When the Si self-interstitial in beta-SiC (3C polytype, charge +1, spin 1/2, about Cs symmetry, nucleus: C with 4 Si at 1.89 to 1.91 Å, 2.68 Å from the atom with the most spin, mean of 2 alike) is calculated with hybrid DFT (HSE06) (remark: this charge is never the stable one; the state is in doubt), the ¹³C Fermi contact term a is 20.2 MHz, the b(¹³C) (where A∥ = a + 2b) is 3.61 MHz, the N↑ − N↓ in the atom's Voronoi cell is 0.042 electrons, the net s-electron spin within the atom's projector augmented-wave sphere is 0.003 electrons and the integrated p spin density inside the atomic PAW sphere is 0.016 electrons.
We ran PBEsol on HSE06 geometries on the vacancy-H pair (v_C–H_i) in C (Fd-3m) (charge 0, spin 3/2, about C3v symmetry, nucleus: C with 1 H at 1.12 Å and 3 C at 1.52 Å, 2.73 Å from the atom with the most spin) (remark: a state with opposed spins is lower; not HSE06's ground state) and found that its ¹³C Fermi contact term a is 24.4 MHz, its b(¹³C) (where A∥ = a + 2b) is 6.15 MHz and its N↑ − N↓ in the atom's Voronoi cell is 0.107 electrons.